Calculations on the 14 non-hydroxyl O atoms (those within 4 Å of the defect) at interstitial H (charge -1; as a hydroxyl; nearest metals Ga at 2.5 Å, Ga at 2.5 Å, In at 2.5 Å, In at 2.6 Å and In at 2.7 Å) in amorphous indium-gallium oxide (3:1 In:Ga) with DFT-r2SCAN (remark: not checked against measurements; a learned potential made the glass; metals trap two of the electrons, and in HSE06 such forms are almost never as stable as charge +1; without the cell's charged background, about 0.2 eV higher per unit of positive charge) yield a mean initial-state O 1s binding-energy shift (relative to the same atoms without the defect) of -0.03 eV.
With r2SCAN + spin-orbit coupling, we obtain for tetragonal Pt₅CdP [P4/mmm] (r2SCAN-optimized geometry) a mean Fermi velocity of 5.27 ×10⁵ m/s.
With HSE06-D3(BJ)//r2SCAN+rVV10 with a CCSD(T) cluster correction, we obtain for the reaction SiH2Cl2(g) → SiH2Cl* + Cl* (dissociative adsorption) at the two atoms of one dimer (bare Si and bare Si) on Si(001) 2×1 surface, H-terminated away from the reaction site, with one Ge atom in the nearest top-layer site of the same kind not bonded to the reaction site (surface cell area 2.36 nm²) (remark: not checked against measurements) an adsorption energy before reaction (negative if bound) of -0.39 eV and a reaction energy (from the separated reactants to the product) of -2.35 eV.
Calculations on a Zn atom (bonded to 1 H at 1.69 Å and 3 O at 1.92 to 1.98 Å; bonded to the added H; 1.4 Å into the amorphous InGaZn4O7 from the interface) at an O vacancy with added 2 H (charge +2; 1.4 Å into the amorphous Al2O3 from the interface) in a stack of amorphous Al₂O₃/amorphous InGaZn₄O₇ heterostructure with DFT-HSE06 (remark: one small model of the interface; includes a wider rearrangement of the stack) yield an intrinsic-atomic-orbital (IAO) charge of Zn (ground state) of 1.46 e.
Calculations on an O atom (bonded to 3 In; to 4 In without the defect; 3.33 Å from the defect) at an O vacancy holding one H (charge -1; as H on metal; the missing O was bonded to 3 In; nearest metals In at 2.1 Å, In at 2.2 Å, In at 2.3 Å, In at 2.6 Å and In at 3.6 Å) in amorphous In-Ga-Zn oxide (In:Ga:Zn = 10:1:1) with HSE06 on r2SCAN geometries (remark: such values missed their lab check; a learned potential made the glass; it may ionize in a larger cell; metals trap two of the electrons, and in HSE06 such forms are almost never as stable as charge +1) yield a quadrupole coupling C_Q of ¹⁷O of 3.88 MHz.
With DFT-PBEsol, we obtain for the band of the Ga-F stretch of F bonded to Ga (4 modes per cell) on fluorinated β-Ga2O3(010), with 2.9 terminal F and 8.7 bridging F per nm² (1.4 nm² cell) (remark: not checked against measurements; rough, from few k-points) an infrared intensity (per cell, summed over both in-plane directions) of 82 km/mol.
With PBE0-D3(BJ)/SMD//B3LYP-D4, we obtain for the aqueous cleavage of the Si-O bond of Si(CH3)3-OSi(OH)3 (a cluster model of a silylated oxide or low-k film) by acetic acid (3 further explicit waters, etchant at 1 mol/L, associative path) (remark: this method missed its lab check) a Gibbs energy of the reactant complex relative to the separated reactants (25 °C) of 9.1 kJ/mol, a Gibbs energy of the first transition state relative to the separated reactants (Si-O forms and 2 H transfers, 25 °C) of 121.5 kJ/mol, a Gibbs energy of the intermediate relative to the separated reactants (adduct, 25 °C) of 116.4 kJ/mol, a Gibbs energy of the second transition state relative to the separated reactants (Si-O breaks and H transfer, 25 °C) of 117.1 kJ/mol and a Gibbs energy of the product complex relative to the separated reactants (25 °C) of 39.0 kJ/mol.
Calculations on a pair of neutral V and Pd atoms in vacuum (spin-polarized (unrestricted), lowest state found) with scalar-relativistic r2SCAN yield a net number of unpaired spins (1.2 Å apart) of 3, a net number of unpaired spins (1.3 Å apart) of 3, a net number of unpaired spins (1.4 Å apart) of 3, a net number of unpaired spins (1.5 Å apart) of 3, a net number of unpaired spins (1.6 Å apart) of 3 and a net number of unpaired spins (1.8 Å apart) of 3.
Calculations on β-Si₃N₄(0001) with 6.0 F and 6.0 NH per nm² and adsorbed SiH₃(NiPr₂) (non-dissociative adsorption, θ = 0.67 nm⁻²) with HSE06-D3//r2SCAN+rVV10 (remark: not checked against measurements) yield an adsorption energy (negative if bound) of -0.63 eV.
Calculations on the O_{Sb} defect in GaSb-I with DD-RSH-CAM (remark: an unsure finite-size correction; spin-orbit coupling matters here, and is left out; this method missed its lab check) yield a transition level above valence band (+1/-1) of 0.26 eV and a transition level below conduction band (+1/-1) of 0.75 eV.
Calculations on the gas-phase reaction Co(acac)(C2H4)2 → Co(C2H4)2 + acac (acac: acetylacetonato) with a collision-limit estimate on CCSD(T)//PBE0-D3(BJ) (remark: not checked against measurements; a ground state's spin is unsure; the program warned about an electronic state) yield a log10 of an upper bound on the high-pressure rate constant in s⁻¹ (200 °C) of -17.6, a log10 of an upper bound on the high-pressure rate constant in s⁻¹ (300 °C) of -11.1 and a log10 of an upper bound on the high-pressure rate constant in s⁻¹ (400 °C) of -6.5.
With DFT-r2SCAN, we obtain for vacancy-mediated silver diffusion in tetragonal MoSi₂ [I4/mmm] (replacing molybdenum, with a molybdenum-site vacancy as its partner) a Bader charge of Ag (in the lowest state) of -0.26 e, a magnetic moment of Ag (in the lowest state) of 0.0 μB, a relaxation volume (in the lowest state) of 2.5 Å³, a shortest Ag-Si distance (in the lowest state) of 2.65 Å and a shortest Ag-Mo distance (in the lowest state) of 3.21 Å.
With DFT-HSE06, we obtain for N on O's site in a stack of orthorhombic Hf0.5Zr0.5O2 between TiN(111) electrodes (1.4 Å from the electrode's outer plane at interface 2, at a site bonded to 2 Hf + 3 Ti, 6.3×10¹³ per cm²) (remark: one site in one model; the oxide holds a little charge at the Fermi level; run without spin; only its sign was checked against measurements) a shift of the electron barrier (positive if the effective work function rises) of 0.05 eV.
Calculations on vanadium (V, which isn't a vacancy) on Si's site in alpha-quartz SiO2 [P3221] (charge 0, spin 1/2, about C2 symmetry, nucleus: Si with 4 O at 1.61 to 1.62 Å, 3.18 Å from the atom with the most spin, mean of 2 alike) with DFT-HSE06 yield a net spin on the atom (in its Voronoi cell) of 0.003 electrons, a net p spin on the atom (in its PAW sphere) of 0.001 electrons and a net d spin on the atom (in its PAW sphere) of 0.001 electrons.
With r2SCAN+rVV10, we obtain for tricarbonyl(cycloheptatriene)molybdenum adsorbed on a full inhibitor layer of (dimethylamino)trimethylsilane (bound by SiMe3(NMe2) + H* → SiC3H9* + C2H7N; 2.7 per nm²), less one molecule per cell, on amorphous Al₂O₃ with 7.2 OH/nm² (1.11 nm² surface unit cell) (remark: not checked against measurements; one patch of a glass that a learned potential made; the slab has a lower form) a molecular adsorption energy (negative if bound) of -1.02 eV.
Calculations on the gas-phase dissociation BHMe → BH + CH3 with B2GP-PLYP-D3(BJ)//ωB97X-D3(BJ) (remark: not checked against measurements) yield a bond dissociation energy at 0 K of 3.64 eV.